Calculated properties

formula; system; functional; remark; quadrupole coupling C_Q of ⁷¹Ga [MHz]; field-gradient asymmetry η
a-Ga-Zn-O (cation ratio Ga:Zn = 5:1); "Ga atom (bonded to 4 O; 3.07 Å from the defect) at an O vacancy with one H 2.2 Å away (charge -1; as H on metal; the missing O was bonded to 2 Ga and 1 Zn; the metals nearest to the vacant site are Ga at 1.4 Å, Ga at 1.6 Å, Zn at 2.4 Å, Ga at 2.7 Å and Zn at 3.1 Å)"; r²SCAN; "such values missed their lab check; a learned potential made the glass; metals trap two of the electrons; the sign means little, as η is near 1"; -18.3; 0.90
amorphous In-Ga oxide (In:Ga = 1:5); "Ga atom (with a share of the trapped electrons; neighbours O at 1.91, 1.92 and 1.95 Å; nearest metal In at 2.66 Å; 1.57 Å from the defect) at an O vacancy holding one H (charge -1; as H on metal; the missing O was bonded to 1 In and 2 Ga; nearest metals Ga at 1.6 Å, In at 1.7 Å, Ga at 2.2 Å, Ga at 3.3 Å and In at 3.4 Å)"; HSE06 on r2SCAN geometries; "such values missed their lab check; a learned potential made the glass; metals trap two of the electrons, and in HSE06 such forms are almost never as stable as charge +1; includes a lasting rearrangement of the glass; the sign means little, as η is near 1"; -23.4; 0.97